First-principles data

gas-phase dissociation Li(Me-amd) → Li + Me-amd, Me-amd: N,N'-dimethylacetamidinato
functional: ωB97M-V//ωB97X-D3(BJ)
remark: not checked against measurements
bond strength (BDE, 0 K): 3.80 eV

cleavage of the Cu(CO)2–CO bond in gas-phase Cu(CO)3
functional: PBE0-D3(BJ)//ωB97X-D3(BJ)
remark: not checked against measurements
bond strength (BDE, 0 K): 0.98 eV

the gas-phase dissociation c-C4F8 → c-C4F7 + F, parent molecule: octafluorocyclobutane
functional: B2GP-PLYP-D3(BJ)//ωB97X-D3(BJ)
remark: not checked against measurements
bond strength (BDE, 0 K): 4.77 eV

gas-phase dissociation ReMe4 → ReMe3 + CH3
functional: ωB97M-V//ωB97X-D3(BJ)
remark: not checked against measurements
bond strength (BDE, 0 K): 2.71 eV

gas-phase dissociation CuCp(PF3) → Cu(PF3) + Cp
functional: B2GP-PLYP-D3(BJ)//ωB97X-D3(BJ)
remark: not checked against measurements
bond strength (BDE, 0 K): 4.11 eV

removal of one fluorine atom from an isolated Si(SiH3)F2 molecule to leave Si(SiH3)F
functional: PBE0-D3(BJ)//ωB97X-D3(BJ)
remark: not checked against measurements
bond strength (BDE, 0 K): 5.41 eV

removal of one fluorine atom from an isolated SiH3F molecule to leave SiH3
functional: ωB97M-V//ωB97X-D3(BJ)
remark: not checked against measurements
bond strength (BDE, 0 K): 6.45 eV

removal of one hydrogen atom from an isolated SiH2(NH2) molecule to leave SiH(NH2)
functional: CCSD(T)//ωB97X-D3(BJ)
remark: not checked against measurements
bond strength (BDE, 0 K): 2.15 eV

the gas-phase dissociation SiBr2I → SiBr2 + I
functional: B2GP-PLYP-D3(BJ)//ωB97X-D3(BJ)
remark: not checked against measurements
bond strength (BDE, 0 K): 1.51 eV

reaction LaBr(g) → La(g) + Br(g)
functional: B2GP-PLYP-D3(BJ)//ωB97X-D3(BJ)
remark: not checked against measurements; includes a large, rough spin-orbit shift; a ground state's spin is unsure; spin-contaminated; an atom's spin-orbit lowering may be too small
bond strength (BDE, 0 K): 4.60 eV

the gas-phase dissociation CHBrI2 → CHBrI + I
functional: r2SCAN-D4//ωB97X-D3(BJ)
remark: not checked against measurements
bond strength (BDE, 0 K): 1.72 eV

gas-phase dissociation NMe2 → NMe + CH3, parent molecule: dimethylaminyl radical
functional: ωB97M-V//ωB97X-D3(BJ)
remark: not checked against measurements
bond strength (BDE, 0 K): 3.08 eV